Within r2SCAN+rVV10, C₁₃H₁₆BNO₂ in C2/c is found to have a dE_g/dP of -105 meV/GPa, a computed ∂Eg/∂(ln V) of 0.81 eV, a computed direct band gap deformation potential ∂Eg,dir/∂ln V of 1.03 eV and a bulk modulus of 7.7 GPa.
LiBa₃RuIrO₉ in P6₃mc was studied in r2SCAN, where its Vzz(Li) equals 0.024 ×10²¹ V/m², its Li quadrupolar asymmetry parameter ηQ equals 0.00, its modulus of the lithium nuclear quadrupole coupling e²Qq/h equals 0.023 MHz, its frequency of the uppermost Li NQR line equals 0.012 MHz, its Vzz(Ru) equals -1.91 ×10²¹ V/m² and its Ru quadrupolar asymmetry parameter ηQ equals 0.00.
the cesium lithium barium bromide CsLiBaBr₄ in P2₁/m was studied in r2SCAN+rVV10, where its m*h,b equals 0.47 mₑ, its hole effective mass at 20° from the a axis equals 14 mₑ and its hole effective mass along [101] equals 19 mₑ.
V₂Rh₉Zn intermetallic in P4/mmm was studied in r2SCAN, where its ħω_p equals 4.88 eV, its rms electron group velocity at EF equals 4.11 ×10⁵ m/s, its figure of merit ρ0λ equals 9.38 ×10⁻¹⁶ Ω m², its lowest free-carrier plasma energy equals 4.11 eV, its maximum Drude plasma frequency equals 5.22 eV and its resistivity–mean free path product along the best axis equals 8.06 ×10⁻¹⁶ Ω m².
the francium titanium fluoride FrTi₃F₉ in C2/m was studied in r2SCAN+U, where its N(EF) including spin-orbit coupling equals 0.23 per eV per atom.
Within r2SCAN, Ba2In2O5 in I-42m is found to have a per-atom electron population of the occupied Ba(5p) states of 5.8, a DOS-weighted average of E − E_VBM over occupied Ba 5p states of -10.65 eV, a per-atom electron population of the occupied In(5s) states of 0.6, a DOS-weighted average of E − E_VBM over occupied In 5s states of -4.56 eV, a per-atom electron population of the occupied In(5p) states of 0.8 and a DOS-weighted average of E − E_VBM over occupied In 5p states of -2.47 eV.
Mg₁₄ZrGa intermetallic in Amm2 was studied in r2SCAN, where its reflectivity at 450 nm equals 78 %, its reflectivity at 550 nm equals 78 %, its reflectivity at 633 nm equals 79 % and its reflectivity at 650 nm equals 79 %.
Within r2SCAN, the calcium gallium nitride Ca₄Ga₂N in I4₁/amd is found to have a modulus of the nitrogen nuclear quadrupole coupling e²Qq/h of 0.118 MHz and a frequency of the uppermost N NQR line of 0.089 MHz.
Within r2SCAN+U, CuTi₃Sn₂(PO₄)₆ in P1 is found to have a C44 of 19.5 GPa, a C55 of 40.2 GPa, a C66 of 45.7 GPa, a C14 of -0.8 GPa, a C15 of 2.5 GPa and a C16 of -1.5 GPa.
Na4HgAs2 in R-3m was studied in HSE06, where its computed electronic band gap equals 1.22 eV.
HfNiPdPt in Pmmm was studied in r2SCAN, where its C44 equals 131 GPa, its C55 equals 107 GPa and its C66 equals 119 GPa.
AgMnHF₆ in P1 was studied in r2SCAN+U, where its electron band mass equals 1.00 mₑ.
Cu7Ag in Cmmm was studied in r2SCAN, where its avg. Bader charge (Cu) equals 0.02 e and its avg. Bader charge (Ag) equals -0.12 e.
Within r2SCAN, the lithium rhodium neptunium oxide Li₂RhNpO₆ in P2₁/c is found to have a Rh magnetic moment of 0.52 μB and a Np magnetic moment of -1.06 μB.
RhPt2Au in P4/mmm was studied in r2SCAN, where its Vzz(Rh) equals -3.24 ×10²¹ V/m² and its Rh quadrupolar asymmetry parameter ηQ equals 0.00.
Within r2SCAN, the barium palladium tin germanide Ba₂Pd₄SnGe₃ in P-4m2 is found to have a N(EF) including spin-orbit coupling of 0.54 per eV per atom.